Calculated properties

Task: estimate the r²SCAN on r²SCAN+rVV10 geometries result for an F atom (bonded to 2 Ti of the surface) of reacted NF3 (split into NO (with O from the slab, with no bond to the surface) and 3 × F (on Ti)) on clean (101)-oriented anatase-type TiO2 surface (adsorption density 0.86 nm⁻²) (remark: other products may be lower).
Answer: Bader charge of F (ground state) -0.70 e, Bader charge of F (with the core hole, counting its charge) -0.02 e and adsorbate's gain of Bader electrons with the core hole (which overstates the charge transfer) 0.30

Task: estimate the r2SCAN result for the yttrium-fluorine pair (YHf–FO) in monoclinic hafnium(IV) oxide (charge 0, on the O site with 3 Hf at 2.04 to 2.14 Å, atom: F with 2 Hf at 2.11 to 2.24 Å, 1 Y at 2.24 Å and 3 O at 2.48 to 2.72 Å, part of the defect).
Answer: Bader charge of F (ground state) -0.79 e